Computed values

| crystal | space group | system | method | remark | density of electronic states g(E) within roughly 0.4 eV on either side of the Fermi level [states/eV per atom] |
|---|---|---|---|---|---|
| niobium(IV) selenide | Cm, No. 8 | - | GFN1-xTB (tight binding) | - | 1.062 |
| ordered Hf0.5Ti0.5Si2 | P21/m, No. 11 | neutral Vac_Hf defect, 24-atom cell | r2SCAN | - | 0.279 |
| MoN | P63/mmc | Ru substituting for Mo (site 1 of 2), 1 in 16 | PBE | - | 0.453 |
| strontium palladium germanide SrPd2Ge2 | I4/mmm, No. 139 | As_Ge defect, 10% As | r2SCAN | - | 0.507 |
| TaWMoP3 | Amm2 | - | vdW-DF-cx | - | 0.401 |
| SnGe | Imm2 | In substituting for Sn (site 1 of 5), 20% In | RPBE | doubtful | 0.235 |
| intermetallic Zr3Ag3In2 | Pmm2, No. 25 | Zn_In defect (site 2 of 2), 1 in 8 | PBE | - | 0.800 |
| Pt3Ag2 | C2/m | Cd substituting for Ag, 25% Cd | TPSS | - | 0.738 |
| Hf3TaSSe7 | Cm | - | PBE+D3(BJ) | - | 0.289 |
| intermetallic MgAl3 | Cmmm, No. 65 | neutral Vac_Al defect (next to 8 Al and 4 Mg), 32-atom cell | LDA | doubtful: the k-mesh, or the interpolation on it, may be too coarse | 0.397 |
| intermetallic K2Mg5Sn3 | I4/mmm, No. 139 | Au_Mg defect (14-fold site), 20% Au | PBEsol | - | 0.403 |
| Si4C3Ge | P-43m, No. 215 | B_Si defect, 1 in 32 | r2SCAN | doubtful | 0.133 |